First-principles data

Formula, Symmetry, Method, Remark, Result
Fe4IrNiGe2, P-4m2, MACE-MPA-0 (machine-learned potential), doubtful: it relaxed to a cell whose proportions differ from the given one's by over 8%, C44 97.96 GPa; Poisson's ratio (Voigt–Reuss–Hill average) 0.370; longitudinal acoustic velocity (polycrystalline average) 5.021 km/s; v_t (polycrystal) 2.278 km/s; Debye temperature Θ_D from the average sound velocity 328.5 K
RbPuCO₅, P6₃/mmc, PBEsol, -, C44 16.98 GPa; largest single-site spin moment (m_max) 2.374 μB; Poisson's ratio (Voigt–Reuss–Hill average) 0.211; longitudinal acoustic velocity (polycrystalline average) 3.302 km/s; v_t (polycrystal) 1.998 km/s; Debye temperature Θ_D from the average sound velocity 265.6 K
CsGeSb, P6₃mc, MACE-MPA-0 (machine-learned potential), -, C44 17.68 GPa; Poisson's ratio (Voigt–Reuss–Hill average) 0.270; longitudinal acoustic velocity (polycrystalline average) 3.379 km/s; v_t (polycrystal) 1.896 km/s; Debye temperature Θ_D from the average sound velocity 190.5 K
LaNb2Si2C, P4/mmm, MACE-MPA-0 (machine-learned potential), -, C44 69.15 GPa; Poisson's ratio (Voigt–Reuss–Hill average) 0.287; longitudinal acoustic velocity (polycrystalline average) 6.377 km/s; v_t (polycrystal) 3.486 km/s; Debye temperature Θ_D from the average sound velocity 444.3 K
Sr₂Cu₂ZnO₂Se₂, I4/mmm, MACE-MPA-0 (machine-learned potential), -, C44 11.30 GPa; Poisson's ratio (Voigt–Reuss–Hill average) 0.343; longitudinal acoustic velocity (polycrystalline average) 4.084 km/s; v_t (polycrystal) 1.994 km/s; Debye temperature Θ_D from the average sound velocity 257.8 K
Ni₂NbGe₂, I4/mmm, PET-OMat-S (machine-learned potential), -, C44 53.10 GPa; Poisson's ratio (Voigt–Reuss–Hill average) 0.375; longitudinal acoustic velocity (polycrystalline average) 5.271 km/s; v_t (polycrystal) 2.360 km/s; Debye temperature Θ_D from the average sound velocity 327.6 K
MgHg₄Se₂Te₃, R3m, MACE-MPA-0 (machine-learned potential), -, C44 11.66 GPa; Poisson's ratio (Voigt–Reuss–Hill average) 0.333; longitudinal acoustic velocity (polycrystalline average) 2.894 km/s; v_t (polycrystal) 1.449 km/s; Debye temperature Θ_D from the average sound velocity 149.1 K
RbNa2VO4, I-42m, PET-MAD-S 1.6 (machine-learned potential), -, C44 18.71 GPa; Poisson's ratio (Voigt–Reuss–Hill average) 0.302; longitudinal acoustic velocity (polycrystalline average) 4.797 km/s; v_t (polycrystal) 2.557 km/s; Debye temperature Θ_D from the average sound velocity 340.5 K
NbFe₂, Fd3̄m, PBEsol, -, C44 128.3 GPa; largest single-site spin moment (m_max) 0.991 μB; Poisson's ratio (Voigt–Reuss–Hill average) 0.275; longitudinal acoustic velocity (polycrystalline average) 6.255 km/s; v_t (polycrystal) 3.485 km/s; Debye temperature Θ_D from the average sound velocity 498.6 K
Pt₅Ni₄Ag, P4/mmm, EAM (force field), -, C44 74.18 GPa; Poisson's ratio (Voigt–Reuss–Hill average) 0.376; longitudinal acoustic velocity (polycrystalline average) 4.033 km/s; v_t (polycrystal) 1.798 km/s; Debye temperature Θ_D from the average sound velocity 255.4 K
Ti₂Nb₃Ni₅, P4/mmm, PET-OMat-S (machine-learned potential), -, C44 67.28 GPa; Poisson's ratio (Voigt–Reuss–Hill average) 0.391; longitudinal acoustic velocity (polycrystalline average) 5.339 km/s; v_t (polycrystal) 2.257 km/s; Debye temperature Θ_D from the average sound velocity 314.4 K
Fe₆CGe₂, P6̄2m, MACE-MPA-0 (machine-learned potential), -, C44 96.95 GPa; Poisson's ratio (Voigt–Reuss–Hill average) 0.316; longitudinal acoustic velocity (polycrystalline average) 5.556 km/s; v_t (polycrystal) 2.880 km/s; Debye temperature Θ_D from the average sound velocity 432.0 K
Sc₂Sn, P4/nmm, PET-MAD-S 1.6 (machine-learned potential), -, C44 44.97 GPa; Poisson's ratio (Voigt–Reuss–Hill average) 0.238; longitudinal acoustic velocity (polycrystalline average) 5.109 km/s; v_t (polycrystal) 2.996 km/s; Debye temperature Θ_D from the average sound velocity 342.4 K
UBi, Fm3̄m, PBEsol, -, C44 -11.44 GPa
HgZn3S3Te, R3m, Stillinger-Weber (force field), -, C44 20.97 GPa; Poisson's ratio (Voigt–Reuss–Hill average) 0.383; longitudinal acoustic velocity (polycrystalline average) 4.778 km/s; v_t (polycrystal) 2.081 km/s; Debye temperature Θ_D from the average sound velocity 246.1 K
BaGa₂GeO₆, R3̄, SevenNet-l3i5 (machine-learned potential), -, C44 20.99 GPa; Poisson's ratio (Voigt–Reuss–Hill average) 0.310; longitudinal acoustic velocity (polycrystalline average) 5.545 km/s; v_t (polycrystal) 2.909 km/s; Debye temperature Θ_D from the average sound velocity 397.5 K